Mn12Ti [No. 12], neutral Va(Mn) defect (14-fold site), supercell size: 26 atoms, chemical potential limit: Ti-rich
functional: PBEsol
ΔEf: 2.9 eV

W2VGeSi5 [No. 107], Mo(V) defect, 1/4 substitution
functional: r2SCAN+SOC
remark: doubtful: it includes the strain energy of another functional's geometry
substitution energy E_sub: -0.1 eV

GeTe2 [No. 15], (001)-oriented surface, 20.1 Å thick film
functional: MS-B86bl
theoretical min. direct gap: 0.634 eV

Tl5Br4I [No. 12]
functional: mBEEF
remark: doubtful
effective mass of electrons: 0.37 m₀

Ti2WSiC4 [No. 6], B(C) defect (next to 1 Si, 2 Ti and 1 W), 1/16 substitution
functional: r2SCAN+D3(BJ)-ATM
substitution energy E_sub: 1.2 eV

Ba3CaFe2O9 [P-3m1], neutral Ca-on-Ba antisite (site 1 of 2), 30-atom cell
functional: r2SCAN+rVV10
net spin magnetisation per cell: 0.000 Bohr magnetons
largest single-site spin moment (m_max): 2.401 Bohr magnetons

Zn4RuHf5 [No. 123], Zr(Hf) defect (site 1 of 3), 1/20 substitution
functional: HSE06
theoretical occupied-unoccupied gap: 0.000 eV

ZrNiAl-type AlPdGd, (10-10)-oriented surface, 6.2 Å thick film
functional: PBEsol
total magnetic moment per atom: 2.4 μB/atom

Zn4S3Te [P-4m2], neutral S vacancy (site 1 of 2), 32-atom cell, from the pure elements
functional: r2SCAN
remark: doubtful: it includes the strain energy of another functional's geometry
ΔEf: 3.9 eV

NbTeSeI2 [No. 12], 2D sheet, thickness of 2 layers
functional: HSE06+D3
cleavage energy: 0.2 J m⁻²

Al4AgCo2 [No. 166]
functional: EAM (force field)
remark: doubtful: it relaxed to a cell whose proportions differ from the given one's by over 8%
bulk modulus K: 107 GPa

TiAg2MgSe4 [No. 82]
functional: mTASK
theoretical Eg: 1.6 eV

SnGa4Zn3Ba2 [No. 115], neutral Va(Ga) defect (site 1 of 3), 30 atoms per supercell, pure elements as reference
functional: PET-OMAD-S (machine-learned potential)
ΔEf: 1.1 eV

Li3Cs2I5 [No. 12], (010)-oriented surface, 9.3 Å thick film
functional: HSE06
IP: 6.4 eV

V2Pt9Ga [P4/mmm]
functional: WC
N(E) within ~0.4 eV of EF: 0.844 states/eV per atom
spin polarization near the Fermi level: 52.18 %
largest single-site spin moment (m_max): 1.235 Bohr magnetons

Al3MoTi2 [No. 65], (100)-oriented surface, 6.1 Å thick film
functional: HSE06
electron work function: 4.3 eV

InAl3Sc4Y2N10 [No. 12]
functional: PBEsol
harmonic mean of the directional hole effective masses: 0.523 m₀
YSc2In2N5–YSc2Al2N5 mixing energy (C2/m endmembers as reference): 7.554 meV atom⁻¹

Mn2FeS4 [No. 8], neutral Va(S) defect (site 2 of 3), 28-atom supercell
functional: PBEsol+DMFT
long-time d-shell moment in the paramagnet (maximum over sites): 4.215 Bohr magnetons
max. instantaneous d moment: 4.284 Bohr magnetons

CsHF [C2/m], Ba substituting for Cs, 1 in 8
functional: PBEsol
average distance from the dopant site to its 5 nearest neighbors: 2.553 Å
ΔV_atom/V_atom: 31.19 %

Sn2NiMg [No. 65], (100)-oriented surface, 11.5 Å thick film
functional: PBEsol
electron work function: 4.1 eV

Sr2Cs2PAs [No. 99], neutral Va(Sr) defect, 24-atom supercell
functional: LDA
remark: doubtful: the moment doesn't fit the electron count, so bands are partly filled on this k-mesh
net spin magnetisation per cell: 1.865 Bohr magnetons
largest single-site spin moment (m_max): 0.150 Bohr magnetons

VGeO4 [I41md], (110) surface, 8.9 Å film
functional: mBEEF
total magnetic moment per atom: 0.2 μB/atom

MnRh4AuGa2 [P4/mmm], Hg substituting for Ga (next to 4 Au and 8 Rh), 1 in 8
functional: PBEsol
a-axis lattice constant: 4.015 Å
unit cell dimension c: 6.937 Å
average distance from the dopant site to its 12 nearest neighbors: 2.828 Å
ΔV_atom/V_atom: 1.126 %

Cu2Au13 [No. 2], (100)-oriented surface, 9.9 Å thick film
functional: PBEsol
surface energy: 1.2 J m⁻²